Computed values

With DFT (r2SCAN), we obtain for tetragonal NiIn$_3$(100) (space group P4$_2$/mnm, #136) (film thickness 10.1 Å) a work function of 4.12 eV.
With HISS, we obtain for hexagonal Pt$_2$Te(0001) (space group P6$_3$/mmc, #194) (film thickness 13.0 Å) a work function of 5.05 eV.
Calculations on trigonal Ni$_2$AgIn$_2$(11$\bar{2}$0) (space group P3m1, #156) (film thickness 4.3 Å) with hybrid DFT (HSE06) yield a work function of 4.21 eV.
Calculations on rhombohedral Nb$_3$C$_2$(0001) (space group R$\bar{3}$c, #167) (film thickness 15.0 Å) with hybrid DFT (HSE06) yield a work function of 4.80 eV.
Calculations on monoclinic Cr$_2$Rh$_5$(001) (space group C2/c, #15) (film thickness 13.5 Å) with DFT (r2SCAN) (remark: doubtful) yield a work function of 4.32 eV.
Calculations on the (10-10) surface of Ti2CuAl3 (space group P63/mmc) (8.9 Å film) with r2SCAN+D3(BJ) yield a work function of 4.12 eV.
With WC, we obtain for the (010) surface of LiVF4 (space group Cmmm) (10.0 Å film) a work function of 5.13 eV.
Calculations on tetragonal Zr$_4$NiAg(101) (space group P4/mcc, #124) (film thickness 8.2 Å) with DFT (r2SCAN) yield a work function of 3.50 eV.
With rev-vdW-DF2, we obtain for tetragonal Ca$_2$Pd$_2$Bi(100) (space group P4/mbm, #127) (film thickness 7.8 Å) a work function of 3.18 eV.
With TASK, we obtain for hexagonal HfCuZn(11$\bar{2}$0) (space group P$\bar{6}$m2, #187) (film thickness 12.8 Å) a work function of 4.27 eV.
Calculations on trigonal In$_2$Au$_2$Sn(10$\bar{1}$0) (space group P$\bar{3}$m1, #164) (film thickness 11.9 Å) with vdW-DF3-opt2 yield a work function of 4.37 eV.
Calculations on rhombohedral Au$_2$CuZn$_4$(0001) (space group R$\bar{3}$m, #166) (film thickness 13.6 Å) with HSEsol yield a work function of 4.11 eV.
With hybrid DFT (HSE06), we obtain for tetragonal WPtAu(100) (space group P4/nmm, #129) (film thickness 6.9 Å) a work function of 4.80 eV.
Calculations on the (001) surface of La2Au (space group Pnma) (14.1 Å film) with DFT (PBEsol) yield a work function of 2.63 eV.
Calculations on tetragonal Cr$_4$Fe$_5$(100) (space group I4/mmm, #139) (film thickness 8.3 Å) with DFT (r2SCAN) (remark: doubtful) yield a work function of 3.89 eV.
Calculations on tetragonal Au$_4$Al$_3$(110) (space group I4/mmm, #139) (film thickness 12.2 Å) with DFT (r2SCAN) yield a work function of 4.69 eV.
Calculations on tetragonal ScCo$_4$Sb$_2$(100) (space group P4$_2$/mnm, #136) (film thickness 10.9 Å) with HSEsol yield a work function of 4.52 eV.
With HISS, we obtain for tetragonal FeCoPt$_4$Ni$_4$(110) (space group P4mm, #99) (film thickness 7.5 Å) (remark: doubtful: the cells may be in different spin or electronic states, so their differences needn't come from the stated change) a work function of 4.64 eV.
With r2SCAN+rVV10, we obtain for the (100) surface of Sc4SiPS2 (space group I-4m2) (10.5 Å film) a work function of 3.69 eV.
With DFT (r2SCAN), we obtain for monoclinic Au$_3$InGaSb(001) (space group P2$_1$/m, #11) (film thickness 8.1 Å) a work function of 4.29 eV.
With r2SCAN+SOC, we obtain for O substituting for F in a sheet of TiF (1 in 18) (remark: doubtful) a work function of 4.49 eV.
Calculations on a thin film exposing the (001) face of Ba$_2$Sr$_2$Zn (≈13-Å-thick layer with the outermost Sr substituted by Eu, indices in the ordered crystal's lattice basis) with hybrid DFT (HSE06) yield a work function of 2.51 eV.
Calculations on tetragonal Fe$_4$Pt$_3$Ni(110) (space group P4/mmm, #123) (film thickness 9.4 Å) with DFT (r2SCAN) yield a work function of 4.82 eV.
With r2SCAN+D3(BJ)+SOC, we obtain for tetragonal Zr$_4$NbN$_4$(100) (space group I4/m, #87) (film thickness 10.6 Å) a work function of 2.45 eV.
With WC, we obtain for the (110) surface of L10 FeNi (space group P4/mmm) (7.0 Å film) a work function of 4.29 eV.
With DFT (r2SCAN), we obtain for orthorhombic TiVO$_4$(100) (space group Pmma, #51) (film thickness 3.8 Å) a work function of 4.96 eV.
Calculations on tetragonal Mg$_4$ScSe$_5$(100) (space group I4/mmm, #139) (film thickness 7.7 Å) with SOGGA yield a work function of 3.35 eV.
Calculations on cubic MnRhNiGa(110) (space group F$\bar{4}$3m, #216) (film thickness 8.3 Å) with DFT (r2SCAN) yield a work function of 4.61 eV.
Calculations on the (001) surface of AgAl (space group P21/m) (13.3 Å film) with r2SCAN+D3(BJ)-ATM+SOC yield a work function of 4.47 eV.
With v2-sregTM, we obtain for tetragonal ZrCd(110) (space group P4/nmm, #129) (film thickness 8.7 Å) a work function of 3.77 eV.
With DFT (PBEsol), we obtain for hexagonal BaCu$_2$Si(10$\bar{1}$0) (space group P6$_3$/mmc, #194) (film thickness 3.6 Å) (remark: doubtful) a work function of 3.18 eV.
With DFT (LDA), we obtain for tetragonal BSi$_2$P(110) (space group I$\bar{4}$2d, #122) (film thickness 8.8 Å) a work function of 4.92 eV.